## Au3 Ca2 O6 Ru1 in No. 12
MACE-MPA-0 (machine-learned potential) results
ΔHf: -1.4 eV atom⁻¹

## Mg4 Pb3 S6 Se1 in No. 160
DFT (r2SCAN) results
ΔHf: -1.1 eV atom⁻¹